Computed values

crystal & space group & system & method & remark & result \\
\hline
Sc4Ru3Ga & R-3m & (10-10) surface, 3.9 Å film & r²SCAN & - & average nearest-neighbor distance 2.473 angstrom; slab thickness between the outermost nuclei 3.591 angstrom; smallest interatomic separation 2.246 angstrom \\
YFeF6 & C2/m & (100) surface, 13.1 Å film & PBEsol & - & average nearest-neighbor distance 1.944 angstrom; slab thickness between the outermost nuclei 13.85 angstrom; smallest interatomic separation 1.786 angstrom \\
Eu$_2$PBr & R-3m & (10-10) facet, 6.1 Å film & PBEsol & - & average nearest-neighbor distance 2.836 angstrom; slab thickness between the outermost nuclei 6.623 angstrom; smallest interatomic separation 2.743 angstrom \\
CoMnB$_2$ & Pmc2$_1$ & (010) facet, 11.9 Å film & r²SCAN & - & average nearest-neighbor distance 1.929 angstrom; slab thickness between the outermost nuclei 10.98 angstrom; smallest interatomic separation 1.624 angstrom \\
Al$_3$InAs$_2$Sb$_2$ & R3m & (11-20) facet, 4.3 Å film & HSE06 & - & average nearest-neighbor distance 2.509 angstrom; slab thickness between the outermost nuclei 2.849 angstrom; smallest interatomic separation 2.397 angstrom \\
KAsF$_6$ & R-3m & (11-20) facet, 7.5 Å film & HSE06 & - & average nearest-neighbor distance 1.870 angstrom; slab thickness between the outermost nuclei 6.342 angstrom; smallest interatomic separation 1.717 angstrom \\
Cr$_2$V & I4/mmm & (001) facet, 4.3 Å film & PBEsol & doubtful & average nearest-neighbor distance 2.439 angstrom; slab thickness between the outermost nuclei 2.732 angstrom; smallest interatomic separation 2.439 angstrom \\
NbSeI & F-43m & (001) surface, 10.7 Å film & r²SCAN & - & average nearest-neighbor distance 2.667 angstrom; slab thickness between the outermost nuclei 8.609 angstrom; smallest interatomic separation 2.454 angstrom \\
ZrTiSi4 & P-1 & (010) surface, 5.0 Å film & r²SCAN & - & average nearest-neighbor distance 2.468 angstrom; slab thickness between the outermost nuclei 3.926 angstrom; smallest interatomic separation 2.382 angstrom \\
InNi$_2$Lu$_2$ & P4/mbm & (100) facet, 10.8 Å film & r²SCAN & - & average nearest-neighbor distance 2.628 angstrom; slab thickness between the outermost nuclei 9.528 angstrom; smallest interatomic separation 2.470 angstrom \\
MgZrNi2 & - & (110) film, about 9 Å thick, with Al for the outermost Mg & PBEsol & - & average nearest-neighbor distance 2.520 angstrom; separation of the outermost nuclei along the surface normal 6.615 angstrom; first-neighbor distance from a substitutional site to the film's host atoms 2.509 angstrom \\
CrB-type MnB & - & (001) facet, 4.4 Å film & r²SCAN & - & average nearest-neighbor distance 1.961 angstrom; slab thickness between the outermost nuclei 2.974 angstrom; smallest interatomic separation 1.766 angstrom \\
Mo$_2$VB$_2$ & P4/mbm & (101) facet, 8.2 Å film & r²SCAN & - & average nearest-neighbor distance 2.094 angstrom; slab thickness between the outermost nuclei 7.460 angstrom; smallest interatomic separation 1.775 angstrom \\
Ca6Pt5Ag & Cmmm & (010) surface, 7.3 Å film & r²SCAN & - & average nearest-neighbor distance 2.946 angstrom; slab thickness between the outermost nuclei 5.167 angstrom; smallest interatomic separation 2.871 angstrom \\
Pt$_2$CoZr & - & (100) film, about 8 Å thick ({110} on the underlying tetragonal axes), with Ni for the outermost Co & PBEsol & - & average nearest-neighbor distance 2.663 angstrom; separation of the outermost nuclei along the surface normal 5.786 angstrom; first-neighbor distance from a substitutional site to the film's host atoms 2.706 angstrom \\
Bi$_3$La & I4/mmm & (100) facet, 9.4 Å film & r²SCAN & - & average nearest-neighbor distance 3.258 angstrom; slab thickness between the outermost nuclei 7.707 angstrom; smallest interatomic separation 3.161 angstrom \\
Co$_3$RbO$_6$ & C2/m & (010) facet, 4.2 Å film & PBEsol & - & average nearest-neighbor distance 1.866 angstrom; slab thickness between the outermost nuclei 2.732 angstrom; smallest interatomic separation 1.718 angstrom \\
PtSn$_4$S$_9$Se & Cm & sheet, 1 layer & r2SCAN+D3(BJ) & - & average nearest-neighbor distance 2.511 angstrom; separation of the outermost nuclei along the surface normal 3.063 angstrom; a-axis length 3.652 angstrom; lattice constant b 31.50 angstrom \\
MnHf$_5$Sb$_2$ & I4/mcm & (101) facet, 12.2 Å film & PBEsol & - & average nearest-neighbor distance 2.688 angstrom; slab thickness between the outermost nuclei 10.97 angstrom; smallest interatomic separation 2.455 angstrom \\
Pt$_5$W & R32 & (10-10) facet, 8.3 Å film & PBEsol & - & average nearest-neighbor distance 2.605 angstrom; slab thickness between the outermost nuclei 6.862 angstrom; smallest interatomic separation 2.484 angstrom \\
Au$_8$PdMg$_2$ & C2/m & (001) facet, 6.2 Å film & r²SCAN & - & average nearest-neighbor distance 2.752 angstrom; slab thickness between the outermost nuclei 5.269 angstrom; smallest interatomic separation 2.704 angstrom \\
MoNb & P4/nmm & (100) facet, 9.0 Å film & r²SCAN & - & average nearest-neighbor distance 2.680 angstrom; slab thickness between the outermost nuclei 6.837 angstrom; smallest interatomic separation 2.650 angstrom \\
MnCrVTi & F-43m & (110) facet, 6.2 Å film & r²SCAN & doubtful & average nearest-neighbor distance 2.530 angstrom; slab thickness between the outermost nuclei 4.865 angstrom; smallest interatomic separation 2.497 angstrom \\
Cu2HfS2Se & C2/m & (001) surface, 13.3 Å film & HSE06 & - & average nearest-neighbor distance 2.349 angstrom; slab thickness between the outermost nuclei 12.25 angstrom; smallest interatomic separation 2.281 angstrom \\